Simulation summary

With WC, we obtain for hexagonal molybdenum phosphide (at 8 gigapascals) a N(E) within ~0.2 eV of E_F of 0.361 states/eV per atom and an avg. Fermi velocity v_F of 6.591 10⁵ m/s. Calculations on RuPtAgTa (space group F-43m) with DFT-r2SCAN (remark: doubtful) yield a N(E) within ~0.2 eV of E_F of 0.183 states/eV per atom.